DFT results

Within ωB97M-V//ωB97X-D3(BJ), the gas-phase ion-pair formation e⁻ + Ir(iPr-amd)(C2H4) → Ir(iPr-amd)⁻ (rearranged) + C2H4⁺ + e⁻ (iPr-amd: N,N'-diisopropylacetamidinato) (remark: not checked against measurements; includes a large, rough spin-orbit shift; a ground state's spin is unsure) is found to have a thermochemical threshold E$_{th}$(0 K) of 12.01 eV.
Within r²SCAN ΔSCF on r²SCAN+rVV10 geometries, a Hf atom (bonded to 4 I, and to Ge of the surface) of intact adsorbed HfI4 on clean Ge(100)-p(2×2) with buckled dimers (coverage 0.78 per nm²) (remark: not checked against measurements; less sure for a transition metal in a compound) is found to have an initial-state contribution to the Hf 4f7/2 core-level shift relative to Hf bonded to 4 I in gas-phase HfI$_{4}$ of 0.24 eV.